{"formula": "ordered Si₀.₆₂₅Ge₀.₃₇₅O₂", "sg": "P1", "xc": "DFT-PBEsol", "energy of mixing from SiO2 and GeO2 in the C2/c structure [meV/atom]": 7.404}